Simulation summary

TiVW4N6 [#6], neutral N vacancy (site 1 of 6), 24 atoms/cell / GGA-PBEsol / N(E) within ~0.4 eV of EF 0.347 states/eV per atom